Computed values

Formula	Symmetry	Functional	Remark	Result
TlNbOBr4	C2	r2SCAN+rVV10	-	volume 27.0 Å³/atom
Rb3AuSn4	No. 59	DFT (r2SCAN)	-	density-of-states mass of the electrons 0.829 mₑ; electron mass in the lightest direction 0.34 mₑ; electron mass in the heaviest direction 1.22 mₑ; electrons' distance to the next band at their edge 0.00 eV; density-of-states mass of the holes 1.963 mₑ; hole mass in the lightest direction 0.193 mₑ
Sc4OsCl4	No. 15	r2SCAN+rVV10	-	density 4.38 g/cm³; energy above competing phases -79 meV/atom; cohesive energy 5.15 eV/atom
ZrNI	No. 14	r2SCAN+rVV10	-	static permittivity 15.1
ScTaO4	I41md	DFT-PBEsol	without LO-TO splitting	top optical phonon 831 cm-1
BaPdSbF	P4/nmm	r2SCAN+rVV10	-	net moment 0.00 μB/atom
hexagonal InGaO3	No. 194	hybrid DFT (HSE06)	-	energy of formation -1.79 eV/atom
orthorhombic CaGeO3 perovskite	-	hybrid DFT (HSE06)	-	theoretical band gap 3.89 eV